First-principles data

Calculations on Ga-site Fe neighboring N-site As in GaN (charge +2, spin 5/2, about Cs symmetry, nucleus: Ga with 3 N at 1.89 to 1.90 Å and 1 As at 2.42 Å, 4.0 Å from the atom with the most spin, mean of 2 alike) with PBEsol on HSE06 geometries (remark: a state with opposed spins is lower; not HSE06's ground state; not a gapped ground state in this method; the isotropic part lacks core polarization) yield a ⁶⁹Ga isotropic hyperfine coupling of -5.49 MHz and a ⁶⁹Ga anisotropic hyperfine parameter b (A∥ = a + 2b) of 2.98 MHz.